First-principles data

aqueous species Si(H₂SiO₄)(OH)₃⁻, tetrahedral, singlet, ligand bound by 1 O, protonated at O ×2; ligand, in any protonation state: silicate | ωB97M-V/SMD//B3LYP-D4 with no outer waters | Wiberg bond order from Si to the ligand's O 0.73 | lowest Wiberg bond order from Si to hydroxide 0.74 | highest Wiberg bond order from Si to hydroxide 0.77